First-principles data

FeCaSrBaO$_{5}$ (Imm2, orthorhombic), at 4 GPa by DFT (PBEsol) => density of electronic states g(E) within roughly 0.2 eV on either side of the Fermi level 0.395 states/eV per atom, spin polarization near E$_{F}$ -88.40 %, max. atomic spin moment m$_{s}$ 2.213 Bohr magnetons
SrRuRhP2 (I-4m2) by HSE06 hybrid DFT => lowest optical phonon frequency at Γ (imaginary shown as negative) 90.45 cm-1
Al$_{4}$Ba$_{2}$Si$_{3}$Ge (P-4m2, tetragonal) by PET-MAD-S 1.6 (machine-learned potential) => lowest optical phonon frequency at Γ (imaginary shown as negative) 72.24 cm-1
In2Sn (C2/m) by DFT (PBEsol) => lowest optical phonon frequency at Γ (imaginary shown as negative) 45.30 cm-1
CaSr$_{3}$Cl$_{8}$ (I4/mmm, tetragonal) by HSE06 hybrid DFT => mean atomic volume 28 Å^3/atom
Rb$_{3}$CsH$_{4}$Po$_{4}$ (Imm2, orthorhombic) by HISS => mean atomic volume 36 Å^3/atom
Hf2MoPd (P4/mmm) by DFT (PBEsol) => mean atomic volume 18 Å^3/atom
Cd$_{2}$CaGeSi (I4mm, tetragonal) by DFT (PBEsol) => density of electronic states g(E) within roughly 0.2 eV on either side of the Fermi level 0.397 states/eV per atom, direction-averaged Drude plasma frequency 4.984 eV, in-plane Drude plasma frequency 4.287 eV, ħω_p,c 6.144 eV, ⟨ρλ⟩ (orientational average) 14.99 10⁻¹⁶ Ω m², ρλ perpendicular to the c-axis 21.33 10⁻¹⁶ Ω m²
MgYPt2 (Fm-3m) by DFT (PBEsol) => density of electronic states g(E) within roughly 0.2 eV on either side of the Fermi level 0.482 states/eV per atom, ⟨v$_{F}$⟩ 7.608 10⁵ m/s, modulus of rigidity (Hill average) 23.20 GPa, Hill-averaged Young's modulus 65.43 GPa, elastic stiffness c11 137.3 GPa, elastic stiffness c12 113.2 GPa
NaCl-type CdS, +1% biaxial strain in the (110) plane, other dimensions held by r2SCAN meta-GGA => lowest optical phonon frequency at Γ (imaginary shown as negative) 118.2 cm-1
rocksalt SnAs (Fm-3m, cubic), at 2 GPa by PET-OMAD-S (machine-learned potential) (remark: without LO-TO splitting) => maximum zone-center phonon frequency (no LO-TO splitting) 107 cm-1
ZrPt2Se4Te2 (P3m1) by TM => density of electronic states g(E) within roughly 0.2 eV on either side of the Fermi level 0.229 states/eV per atom